First-principles data

formula & symmetry & system & functional & remark & result \\
\hline
V₃Cu₃Sn₂ & P-6m2 & - & PW91 & - & DOS(EF) 0.782 states/eV per atom \\
MnPdPtNi & Pmmm & pressure: 16 GPa & PBE & - & DOS(EF) 0.869 states/eV per atom; ⟨vF⟩ 3.295 10⁵ m/s; near-EF spin polarization 6.56 %; highest spin magnetic moment among all atomic sites 3.483 Bohr magnetons \\
Heusler MgNi2In & Fm-3m & -1.5% biaxial strain in the (001) plane & AM05 & - & DOS(EF) 0.574 states/eV per atom; ⟨vF⟩ 6.022 10⁵ m/s; strain-induced change in total energy 1.462 meV atom⁻¹; direction-averaged in-plane stress σip (positive for tension) -1.131 GPa \\
Mg3Au & P63/mmc & - & r²SCAN & doubtful: the k-mesh, or the interpolation on it, may be too coarse & DOS(EF) 0.250 states/eV per atom \\